[DFT (r2SCAN)] K2Na2CuPdS4 (space group Cm): mean bond length at the Pd site for 4-fold coordination = 2.367 Å, mean bond length at the Cu site for 4-fold coordination = 2.348 Å
[DFT (r2SCAN)] Pd2Hf3Si4 (space group C2/m): mean bond length at the Pd site for 4-fold coordination = 2.414 Å